{"compound": "MgTa2O6", "space_group": "P42/mnm", "system": "+1.6% uniaxial strain along [001]", "method": "SevenNet-0 (machine-learned potential)", "energy relative to the unstrained cell [meV/atom]": 2.344, "uniaxial stress, positive in tension [GPa]": 3.989}
{"compound": "zincblende SiGe", "system": "+2% uniaxial strain along [111]", "method": "PET-OMAD-S (machine-learned potential)", "energy relative to the unstrained cell [meV/atom]": 3.903, "uniaxial stress, positive in tension [GPa]": 2.850}
{"compound": "Zr2FeB2", "space_group": "P4/mbm", "system": "+1.2% shear strain between [001] and [100]", "method": "MACE-MPA-0 (machine-learned potential)", "energy relative to the unstrained cell [meV/atom]": 0.636, "shear stress [GPa]": 1.343}
{"compound": "CoCuAl2", "space_group": "P4/mmm", "system": "-1.5% uniaxial strain along [100]", "method": "SevenNet-0 (machine-learned potential)", "energy relative to the unstrained cell [meV/atom]": 0.705, "uniaxial stress, positive in tension [GPa]": -1.222}